Calculated properties

Within G0W0@ωB97X-D3(BJ)//ωB97X-D3(BJ), gaseous Zn(CH2SiMe3)Cl (name: chloro(trimethylsilylmethyl)zinc) (remark: not checked against measurements) is found to have a vertical ionization energy from occupied level 14 (counted from the HOMO, degenerate levels as one) of 21.5 eV, a vertical ionization energy from occupied level 15 (counted from the HOMO, degenerate levels as one) of 22.2 eV, a vertical ionization energy from occupied level 16 (counted from the HOMO, degenerate levels as one) of 23.2 eV and a vertical ionization energy from occupied level 17 (counted from the HOMO, degenerate levels as one) of 24.1 eV.

Antisite disorder in CoSi2 (Fm-3m) (long-range order parameter 0.50, where 1 is ordered and 0 random, begun with parallel moments) was studied in PBEsol (remark: the lattice partly rebuilt itself on relaxing; a cell changed shape, which a film might not allow; not fully relaxed), where its N(EF) equals 0.43 states/(eV atom) and its per-atom energy increase over the pristine crystal equals 0.305 eV atom⁻¹.

Within r2SCAN+rVV10, polar o-ZrO2 co-doped on the cation sublattice with La (6.25%) and Ta (6.25%) (film orientation (001), biaxial strain 0%, one Zr28La2Ta2O64 SQS, switching path: uniform, via tetragonal) (remark: this method missed its lab check; real films switch at far lower fields) is found to have a homogeneous-switching coercive field from the path's steepest slope, forward of 9.1 MV/cm and an intrinsic coercive field for backward switching, from the steepest slope of the energy path of 7.1 MV/cm.

Within ωB97M-V//ωB97X-D3(BJ), gaseous Pt(vtms)(CO)2 (name: dicarbonyl(vinyltrimethylsilane)platinum) is found to have a ΔE_relax (cation, neutral geometry → cation geometry) of -0.81 eV and an anion relaxation energy (E_relaxed − E_neutral geometry) of -0.10 eV.

The etch step (*N)2(*NH)SiF + HCl(g) → (*N)(*NH)SiClF + *NH (HCl breaking the Si-N back bond (to *N)) on β-Si3N4(0001) at surface densities of 6.0 F nm⁻² and 6.0 NH nm⁻² (A_cell = 1.50 nm²) was studied in r2SCAN+rVV10, where its zero-point energy correction to the adsorption energy prior to reaction equals 0.04 eV and its zero-point vibrational energy (ZPVE) contribution to the reaction energy from isolated reactants to product equals 0.15 eV.

The reaction Si-O + H2 → Si-H + H-O of one molecule with one Si-O bond in a-SiO2 after densification (a single 1.65 Å bond, picked for its low product energy, between the attacked Si (bound to 4 O) and the leaving O (bound to 2 Si, bond angle 124°)) was studied in r2SCAN+rVV10 (remark: the glass is a bond-switching model), where its change in zero-point energy on forming the prereaction complex from the gas-phase molecule and the empty glass equals 0.13 eV, its zero-point energy correction to the transition-state energy relative to the free gas and the empty glass equals 0.13 eV and its zero-point vibrational energy correction to the reaction energy (isolated molecule and bare glass as reactants) equals 0.27 eV.

Within rev-vdW-DF2, the sublimation Ga2(C3H7S)6(s) → Ga2(C3H7S)6(g) (C3H7S has SMILES CC(C)[S-]) (molecular crystal, s.g. P-1, 1 formula unit per primitive cell, hypothetical, aluminum-analogue packing, disorder resolved into an ordered model) (remark: this method missed its lab check on differences between like compounds) is found to have a zero-point energy contribution to the sublimation enthalpy of -3.6 kJ mol⁻¹.

O interstitial near the interface of a-Al2O3 and the (-201) face of β-phase Ga2O3 (4.2 Å into the β-Ga2O3 from interface 1, bonded to 2 O at charge +2, bonded to 3 Ga at charge -2, Fermi level at the VBM of β-Ga2O3, against O2 molecules) was studied in HSE06 (remark: one site in one model; not converged with the cell's size; not checked against measurements), where its formation energy, charge state -2 equals 8.55 eV.

The reaction Al(CH3)2* → AlCH3* + CH3* (decomposition of an adsorbed fragment; the group's CH3 moves to a surface Ga atom that is bonded to its site, and its Al atom bonds to a surface As atom that is two bonds from its site) at two bonded surface atoms (Ga-CH3 and As-Al(CH3)2) on otherwise adsorbate-free GaAs(110) surface (in-plane supercell area 1.35 nm²) was studied in transition-state theory on rev-vdW-DF2//r2SCAN+rVV10 (remark: r2SCAN+rVV10 missed its lab check on barriers; the surface rearranged as it relaxed), where its log10 kIS→TS (k in s⁻¹, IS = start of the path) at 400 °C equals 8.0, its log10 kIS→TS (k in s⁻¹, IS = start of the path) at 550 °C equals 8.8 and its log10 kIS→TS (k in s⁻¹, IS = start of the path) at 700 °C equals 9.3.

An O atom (bonded to 2 Si at 1.70 to 1.73 Å and 1 Zr at 2.27 Å; 3.7 Å from the defect's centre; 0.1 Å into the amorphous Hf0.5Zr0.5O2 from the interface) at an O vacancy (charge +2; 3.1 Å into the amorphous SiO2 from the interface) in a stack of Hf0.5Zr0.5O2 on SiO2 (both amorphous) was studied in PBEsol ΔSCF on HSE06 geometries (remark: atoms' shifts narrowly missed their lab check; one small model of the interface; includes a wider rearrangement of the stack), where its O 1s XPS peak shift toward higher binding energy from the average position inside the amorphous Hf0.5Zr0.5O2 before the defect is introduced equals 2.49 eV, its O 1s ΔBE (initial-state part, ref. mean BE inside a-Hf0.5Zr0.5O2 without the defect) equals 1.43 eV and its final-state contribution to the O 1s core-level shift relative to the mean line inside defect-free amorphous Hf0.5Zr0.5O2 equals 1.06 eV.

Interstitial S diffusion in titanium trialuminide (I4/mmm) (highest-D direction, (001) in-plane, exposed to H2S and H2 each at 1 bar, Henrian behavior and no compound precipitation assumed) was studied in r2SCAN + harmonic transition-state theory (remark: not checked against measurements; one saddle of the network is mostly a move of host atoms, with an assumed prefactor), where its base-10 logarithm of the permeability in atoms per meter per second at 100 °C equals -18.8, its base-10 logarithm of the permeability in atoms per meter per second at 400 °C equals -1.8 and its base-10 logarithm of the permeability in atoms per meter per second at 800 °C equals 6.2.

An F atom (in C5HF6O2; bonded to C; F-C 1.32 Å; one of 2 alike) of reacted hexafluoroacetylacetone (enol) (split into C5HF6O2 (on Hf) and H (on O)) on fluorinated (001)-oriented m-HfO2 slab with 7.6 bridge-bonded F atoms per nm² (areal coverage of 0.95 per square nanometer) was studied in r2SCAN ΔSCF on r2SCAN+rVV10 geometries (remark: not checked against measurements; one of several forms of this termination; the surface is metastable, as it has a lower form; other products may be lower), where its core-level F 1s binding-energy shift relative to F bonded to C in gaseous Hhfac, a mean over 3 such atoms equals -0.38 eV, its initial-state part of the F 1s shift (relative to F bonded to C in gaseous Hhfac, a mean over 3 such atoms) equals 0.65 eV and its final-state (screening) part of the F 1s shift (relative to F bonded to C in gaseous Hhfac, a mean over 3 such atoms) equals -1.03 eV.

Within PBEsol on r2SCAN+rVV10 geometries, a free-standing (100) slab of polar orthorhombic (Pca21) ZrO2 with 3 cation layers (without surface passivation, polar axis along [001]) (remark: not checked against measurements; it may have no barrier to the lower form; only metastable) is found to have a surface energy (mean of both faces) of 1.79 J/m², an excess energy over the monoclinic bulk crystal (space group P21/c) of 1012.5 meV per cation and an absolute vacuum-level difference between the two surfaces of 0.19 eV.

Within RPBE, a perfect crystal of hcp Ru (ideal tension perpendicular to (10-11), 0 K, in-plane lattice held, zero shear strain, minimum-size cell with no slip freedom) (remark: not checked against measurements) is found to have a theoretical strength σth (maximum normal stress in tension) of 41.6 GPa.

an excess bromine atom in a-Ta2N (in one cell, at the highest saddle of the easiest endless path, with nearby atoms Ta 2.53, Ta 2.59, Ta 2.61, Ta 2.64, Ta 2.72, Ta 2.78, Ta 2.84 Å away, without zero-point energy) was studied in PBEsol on rescaled r2SCAN geometries (remark: not checked against measurements; a cell of the glass isn't fully settled; the settled glass's own saddles weren't calculated, which makes the barrier unsure; a most stable site has a host atom moved to another place, and a lower one may have been missed; for H in metallic glasses such barriers are mostly above the measured ones; a learned potential made the glass), where its energy barrier to diffusion E_diff equals 3.20 eV.

Within harmonic transition-state theory on rev-vdW-DF2, the reaction CHCHCCHCCH* → CHCCHCCHC* + H* on Rh(100) (remark: this method missed its lab check on barriers) is found to have a log10 of the forward rate constant in s⁻¹ at 200 °C of 7.1, a log10 of the forward rate constant in s⁻¹ at 300 °C of 8.2, a log10 of the forward rate constant in s⁻¹ at 400 °C of 9.0 and a base-10 logarithm of the per-site reverse rate constant in s⁻¹ at 300 °C and unit coverages of 7.0.

Within PBEsol, antipolar orthorhombic (Pbca) Hf0.5Zr0.5O2 with N on 1.56% of the anion sites and F on 1.56% of the anion sites (no applied stress, one SQS realization with cell contents Hf16Zr16O62NF) (remark: not checked against measurements) is found to have a ΔE relative to the polar Pca2_1 phase of -13.4 meV per formula unit.

Within r2SCAN, an O atom (bonded to 3 Ga; 2.95 Å from the defect) at an O vacancy (charge +2; the missing O was bonded to 1 In and 2 Ga; nearest metals Ga at 2.4 Å, Ga at 2.6 Å, In at 2.6 Å, In at 3.0 Å and Ga at 3.1 Å) in amorphous In-Ga oxide (In:Ga = 1:5) (remark: not checked against measurements; a learned potential made the glass; includes a lasting rearrangement of the glass; without the cell's charged background, about 0.2 eV higher per unit of positive charge; with the core hole its sign may differ) is found to have an O 1s binding energy shift in the initial-state approximation, relative to the O mean in the pristine film of -0.04 eV and an initial-state O 1s core-level binding energy shift relative to the same atom in the defect-free structure of 0.13 eV.

Within B2GP-PLYP-D3(BJ)//ωB97X-D3(BJ), gaseous Co(vtms)(CO)(NO) (name: carbonyl(nitrosyl)(vinyltrimethylsilane)cobalt) (remark: not checked against measurements; the double hybrid and the other functionals disagree) is found to have an EA_v of -0.30 eV and an adiabatic EA of 0.38 eV.

A Cr_{In} center in ordered In0.5Al0.5P (P-4m2) was studied in HSE06, where its minimum Cr–P interatomic distance in charge state +1 equals 2.36 Å, its off-centre displacement of the Cr atom at charge +1 equals 0.02 Å, its minimum Cr–P interatomic distance in charge state 0 equals 2.40 Å, its off-centre displacement of the Cr atom at charge 0 equals 0.02 Å, its minimum Cr–P interatomic distance in charge state -1 equals 2.43 Å and its off-centre displacement of the Cr atom at charge -1 equals 0.02 Å.

a germanium dangling bond back-bonded to three germanium atoms near the interface of Al2O3 with Ge(001) (0.6 Å into the Ge from interface 2, the lower (001) face of Ge against Al2O3, total charge 0, reaction: among the atoms of Ge• + HCl, a step that breaks O-Al, Al-Cl, O-H and Al-Cl and forms Ge-Cl, Ge-H and Al-O) was studied in HSE06 (remark: one path at one site in one model; not checked against measurements), where its ΔE_rxn equals 2.10 eV.

Within PBEsol + harmonic transition-state theory on rescaled r2SCAN geometries and vibrations, interstitial S diffusion in iridium oxide (P4_2/mnm) (in its stable configuration S displaces O and occupies its site, along [001], where diffusion is fastest) (remark: not checked against measurements; most of the impurity would be trapped at vacancies, so a measured diffusivity would be lower) is found to have a log10 of the diffusion coefficient in m²/s at 100 °C of -21.9, a log10 of the diffusion coefficient in m²/s at 400 °C of -14.9, a log10 of the diffusion coefficient in m²/s at 800 °C of -11.7, a diffusion Ea (local Arrhenius slope, 400 °C) of 1.16 eV and a log₁₀[D₀/(m² s⁻¹)] at 400 °C of -6.2.

oxygen interstitial near the heterointerface of an amorphous Al2O3 film on amorphous InGa3Zn2O8 (5.8 Å deep into amorphous InGa3Zn2O8 (interface 1), Q = +2 bonded to 1 O, Q = -2 bonded to 1 Ga + 2 In + 1 Zn) was studied in r2SCAN (remark: one site in one model; the defect moves or rebonds away from this site; its depth differs with its charge; the same calculation in HSE06 missed its lab check), where its U_eff (q = 0) equals 0.66 eV and its U_eff (q = -1) equals -0.61 eV.

Within r2SCAN with semicore states, an In atom (bonded to 6 O at 2.09 to 2.24 Å) in amorphous indium gallium zinc oxide with an atomic ratio of In:Ga:Zn = 1:1:4 (pristine, quenched model 5) (remark: such values missed their lab check, which had only other elements; a learned potential made the glass) is found to have a ¹¹⁵In C_Q of -171 MHz.